First-principles data

SiH3Cl* dissociation to SiH2Cl* and H* on the Co/Si-terminated CoSi(100) surface at a preadsorbed Cl coverage of 8.5 nm⁻², 1.17 nm² of surface per periodic cell; harmonic transition-state theory on rev-vdW-DF2 (remark: this method missed its lab check on clean surfaces' barriers; the surface itself rearranges; an adsorbed state may be short-lived); log10 kf(200 °C) in s⁻¹: 2.2; log10 kf(300 °C) in s⁻¹: 3.7; log10 kf(400 °C) in s⁻¹: 4.8
V_N–O complex near the Si3N4/polar GaN interface, Si3N4/GaN interface #1 (Ga-polar, (0001)), 1.5 Å on the amorphous Si3N4 side; r2SCAN (remark: one site in one model; a metastable level in HSE06; the same calculation in HSE06 missed its lab check); ε(0/-1) − E_VBM, GaN: 1.43 eV
MoOCl4* → MoOCl3* + Cl* on Mo(321) precovered with 7.2 Cl/nm², 1.11 nm² of surface per periodic cell; r2SCAN+rVV10//rev-vdW-DF2 (remark: the same calculation in rev-vdW-DF2 missed its lab check on clean surfaces' barriers; an adsorbed state may be short-lived; it may split as it lands; the saddle has no imaginary mode on a rigid slab; the layer rearranges into a higher form than its reference, and a lower one may exist); activation energy (Ea) relative to the adsorbed reactant state: 0.08 eV
(0001) surface of β-Si3N4 with 6.0 NH2 nm⁻² and 6.0 NH nm⁻², etch step (*N)2(*NH)SiF + HF(g) + NH3(g) → (*N)2SiF2···*NH2 + NH3(g) (HF adding across the Si-N back bond (to *NH), with NH3 as the proton's relay), simulation cell with a 1.50 nm² cross-section parallel to the surface; ωB97M-V//r2SCAN+rVV10 with a CCSD(T) cluster correction (remark: r2SCAN+rVV10 missed its lab check on barriers); ΔE‡ relative to the adsorbed state: 1.90 eV; energy of the transition state relative to the isolated reactants: 0.79 eV; reverse barrier from an intermediate: 1.02 eV; overall barrier including desorption (largest rise from any state to a later one): 1.90 eV
reaction Rh(cod)(Cp)* → Rh(Cp)* + cod* on Rh(111) precovered with 7.6 O per nm², 1.57 nm² cell, cod: 1,5-cyclooctadiene; optB88-vdW//rev-vdW-DF2 (remark: the same calculation in rev-vdW-DF2 missed its lab check on clean surfaces' barriers; the layer rearranges into a higher form than its reference, and a lower one may exist; the layer has a lower arrangement that the search missed; the saddle has no imaginary mode on a rigid slab; the search may have missed a lower arrangement of the layer; DFT didn't follow the whole path); activation energy (Ea) relative to the adsorbed reactant state: 1.83 eV
a-SiO2 surface, OH coverage 4.1 nm⁻², etch step (*O)2SiF2 + HF(g) + NH3(g) → (*O)SiF3 + *OH + NH3(g) (HF breaking the Si-O back bond, with NH3 as the proton's relay; once the site has reacted with 1 HF), starting geometry around one Si atom: Si-F bonds of 1.57 and 1.57 Å, Si-O bonds of 1.61 and 1.61 Å, in a cell of 1.45 nm²; r2SCAN+rVV10 (remark: not checked against measurements; one patch of a glass that a learned potential made; one site of one small amorphous model; the surface is metastable, as it has a lower form); ΔE_rxn (separated reactants → separated products): -0.41 eV; reaction energy from the separated reactants to the separated products, at the best site found: -0.66 eV; energy of the adsorbed products relative to the separated reactants, before desorption: -1.19 eV
gas-phase protolysis Ni(dmap)2 + CH3OH → Ni(CH3O)(dmap) + Hdmap, Hdmap: 1-dimethylamino-2-propanol, dmap: 1-dimethylamino-2-propoxide; ωB97M-V//ωB97X-D3(BJ) (ωB97X-V for some structures) (remark: this method missed its lab check on activation energies; the saddle lies below the separated products); 298 K activation enthalpy for the triplet channel measured from the separated-reactant asymptote: -37.8 kJ mol⁻¹
a Si vacancy near the interface of HfO2/SiO2 on Si(110), 2.8 Å into the Si from interface 1, the upper (110) face of Si against SiO2, at a site bonded to 4 Si; HISS (remark: one site in one model; shallow levels aren't counted; includes a wider rearrangement of the stack); most stable defect charge state with the Fermi energy at the top of the silicon valence band: 2 e; thermodynamically stable charge state for EF at the Si CBM: 0.00 e
parallel bilayer of CdI2-type ZnBr2 sliding from AbC AbC to AbC BcA stacking, sites labeled bottom to top, uppercase for anions and lowercase for cations; LDA (remark: not checked against measurements); in-plane lattice constant held at the single-layer value: 3.654 angstrom; sliding barrier relative to AbC AbC stacking: 11.47 meV per unit cell; sliding barrier per unit area out of AbC AbC stacking: 0.992 meV/Å²; sliding activation energy out of AbC BcA stacking: 8.50 meV per unit cell; ideal interlayer shear strength for sliding from AbC AbC stacking: 225 MPa
CH3 adsorbed on Al/Ni-terminated NiAl(110) precovered with 7.5 CH3 per nm², 0.94 nm² of surface per periodic cell; rev-vdW-DF2 (remark: this method missed its lab check on clean surfaces; the layer rearranges into a lower form than its reference); ΔE_ads (negative for stable adsorption): -1.81 eV; adsorption energy difference from the bare surface (positive if weaker): -0.13 eV
N diffusion along the coincidence interface of Ru(0001) with N-terminated WC-type TaN(0001), matched at 16:13 surface cells, rotated by 13.9°, TaN strained by 2.2% and 2.2%; r2SCAN (remark: this method missed its lab check; an idealized interface; some host atoms leave their sites in the lowest form); [2-1-10] diffusion activation energy, migration plus any defect formation: 1.46 eV; [01-10] diffusion activation energy, migration plus any defect formation: 1.46 eV; minimum activation energy over directions, referenced to bulk diffusion: 0.45 eV; effective boundary activation energy with segregation, Qgb + E_seg, minus the bulk activation energy (lowest-Q direction): -0.33 eV
•C≡Si_3 centre near the polar-face 4H-SiC/SiO2 interface, 0.8 Å into the 4H-SiC from interface 2, the C face, (000-1), of 4H-SiC against SiO2, total charge 0, reaction: C-F → bare C + F in a nearby bond; HSE06 + transition-state theory with a kT/h prefactor (remark: one path at one site in one model; a lower spin state wasn't relaxed; not checked against measurements); forward rate per second, log10, at T = 125 °C: -47.1; forward rate per second, log10, at T = 400 °C: -22.3
amorphous InGaZnO_x (In/Ga/Zn molar ratio 3/1/1), O atom (bonded to 2 In and 1 Ga at 1.87 to 2.16 Å) (the lower in coupling of 2 such), defect-free, melt-quenched sample 6; r2SCAN (remark: such values missed their lab check; a learned potential made the glass); ¹⁷O quadrupolar coupling constant C_Q: 2.63 MHz; η (EFG): 0.56
amorphous InGaZnO_x (In/Ga/Zn molar ratio 3/1/2), Zn atom (bonded to 4 O; to 5 O without the defect; 2.47 Å from the defect) at an O vacancy holding two H (charge +2; as one H on metal and a hydroxyl; the missing O was bonded to 4 In; nearest metals In at 2.1 Å, In at 2.3 Å, In at 2.3 Å, In at 2.6 Å and Ga at 3.5 Å); HSE06 on r2SCAN geometries (remark: such values missed their lab check; a learned potential made the glass); ⁶⁷Zn quadrupolar coupling constant C_Q: -22.7 MHz
aqueous wet-etch step in which water breaks the Si-Br bond of the post-halogen-etch silicon model cluster Si(SiH3)3-Br, no additional explicit waters, 1 M etchant, direct pathway without adduct formation; r2SCAN-D4/SMD//B3LYP-D4 (remark: this method missed its lab check; no saddle was found, so a constrained structure stands in for it); activation free energy with respect to the isolated reactants at 25 °C (Si–O formation with Si–Br scission): 110.9 kJ mol⁻¹
reaction chd* → cyclo[CH2CHCHCHCHCH]* + H* on Ru(0001) precovered with 1.9 (Cp) per nm², 1.59 nm² cell, chd: 1,3-cyclohexadiene; RPBE//rev-vdW-DF2 (remark: the clean surface's cell may differ in width); difference in gas-referenced transition-state energy between the covered and clean surfaces (covered − clean): 0.75 eV
reactant complex of the gas-phase abstraction Sc(Me-amd)Cp2 + CH3 → Sc(CH3NC(CH2)NCH3)Cp2 + CH4, doublet; Me-amd: N,N'-dimethylacetamidinate; ωB97X-D3(BJ); C–H distance (bond broken in the reaction): 1.10 angstrom; bond order (Mayer) of the C–H bond broken on going from reactants to products: 0.94; C–H distance (bond formed in the reaction): 2.96 angstrom; bond order (Mayer) of the C–H bond formed on going from reactants to products: 0.00
Cl-terminated Si(100)-(2×1) (one Cl per dimer atom), etch step (*Si)2(*SiCl)SiCl → the surface without it + SiCl2(g) (SiCl2 leaving, with its neighbour's Cl; doped with As; As in place of a subsurface Si, two bonds from the site), computational cell spanning 1.18 nm² in the surface plane; rev-vdW-DF2//r2SCAN+rVV10 (remark: r2SCAN+rVV10 missed its lab check on barriers; a state is metallic, and so sensitive to the k-mesh; for the first to leave a perfect terrace; for very heavy doping, and the dopant's effect is uncertain by about 0.1 eV; the products lie above the transition state; the saddle covers only part of the step); ΔE‡: 1.58 eV; overall energy barrier (largest increase from any state to a subsequent one, including desorption): 4.32 eV
theta-aluminium oxide, (Hf(Al)–Mg(Al)) defect complex, charge +1, spin 1/2, on the Al site with 6 O at a mean 1.93 Å and the Al site with 6 O at a mean 1.93 Å, about C1 symmetry, nucleus: Mg with 6 O at 1.97 to 2.09 Å, part of the defect, 2.08 Å from the atom with the most spin; HSE06 (remark: HSE06, which gave the structure, may spread the hole too far; the isotropic part lacks core polarization); principal value of A(²⁵Mg) with the lowest magnitude: 1.44 MHz; intermediate-magnitude principal value of the ²⁵Mg hyperfine tensor: 2.23 MHz; principal value of A(²⁵Mg) with the greatest magnitude: 2.23 MHz
hafnium diboride [P6/mmm], point defect Ca(Hf); RPBE on r2SCAN geometries (remark: not checked against measurements; may not be converged with the cell's size); solution energy of Ca relative to bulk Ca and bulk Hf: 2.54 eV
gaseous TeMe(NiPr2)⁺, doublet, cation of: (diisopropylamido)(methyl)tellurium; ωB97X-D3(BJ) (remark: the ion is at best metastable); Hirshfeld charge on Te: 0.51 e; Hirshfeld (stockholder) charge of the coordinated methyl group: 0.11 e; summed Hirshfeld atomic charges of the diisopropylamido ligand: 0.39 e; Hirshfeld spin population on the Te atom: 0.46; Hirshfeld spin on the Me ligand: 0.03; Hirshfeld-partitioned spin on the diisopropylamido ligand: 0.51
trimolybdenum silicide [Pm-3n], vacancy-assisted Zn migration, substituting for Mo, as a complex with a vacant Mo site; PBEsol on r2SCAN geometries (remark: the same calculation in r2SCAN missed its lab check; an upper bound); Q at fixed vacancy concentration: 1.83 eV
amorphous InGaZnO_x (In/Ga/Zn molar ratio 1/2/1), In atom (bonded to 5 O; 3.29 Å from the defect) at an O vacancy holding two H (charge 0; as two H on metals; the missing O was bonded to 2 In, 1 Ga and 1 Zn; nearest metals Zn at 2.1 Å, In at 2.2 Å, Ga at 2.3 Å, In at 2.4 Å and In at 3.3 Å); HSE06 on r2SCAN geometries (remark: such values missed their lab check, which had only other elements; a learned potential made the glass); ¹¹⁵In quadrupole coupling C_Q (eQV_zz/h): 92 MHz
amorphous InGaZnO_x (In/Ga/Zn molar ratio 1/3/2), Zn atom (bonded to 5 O; 3.90 Å from the defect) at an O vacancy with one H 3.6 Å away (charge -1; as H on metal; the missing O was bonded to 1 Ga and 3 Zn; the metals nearest to the vacant site are Zn at 1.2 Å, Ga at 1.6 Å, Zn at 2.4 Å, Ga at 3.0 Å and Ga at 3.5 Å); HSE06 on r2SCAN geometries (remark: such values missed their lab check; a learned potential made the glass; metals trap two of the electrons, and in HSE06 such forms are almost never as stable as charge +1); ⁶⁷Zn quadrupolar coupling constant C_Q: 28.3 MHz